First-principles data

RaInO6I (No. 149) was studied in r²SCAN, where its electron effective mass equals 0.46 m0.